DFT results

tetragonal CuInY2 (space group P4/mmm) | r2SCAN+SOC | density of states within about 0.4 eV of the Fermi level: 0.725 states/eV per atom
rhombohedral CN3Ti4 (space group R-3m), O_N (site 2 of 2), doped with 16.7% oxygen | WC | density of states within about 0.4 eV of the Fermi level: 0.429 states/eV per atom
ReFe3 (space group P63/mmc) | r2SCAN+rVV10 | density of states within about 0.4 eV of the Fermi level: 0.885 states/eV per atom
beta-AuTi3 (space group Pm-3n), In_Au, site fraction 1/8 | GGA-PBEsol | density of states within about 0.4 eV of the Fermi level: 1.052 states/eV per atom
CSnTi2 MAX phase (space group P63/mmc), +1.6% biaxial strain in the (0001) plane, indexed on the ordered cell | revPBE | density of states within about 0.4 eV of the Fermi level: 0.480 states/eV per atom
Be2Ir4GaAl (space group R-3m) | r²SCAN (remark: doubtful: the average over energy may be far from the value at the Fermi level itself, and can even change the other way) | density of states within about 0.4 eV of the Fermi level: 0.259 states/eV per atom
B2 MgTl (space group Pm-3m), neutral C_i, periodic cell with 32 atoms | GGA-PBEsol | density of states within about 0.4 eV of the Fermi level: 0.393 states/eV per atom
NbMo (space group Cmmm) | rev-vdW-DF2 | density of states within about 0.4 eV of the Fermi level: 0.673 states/eV per atom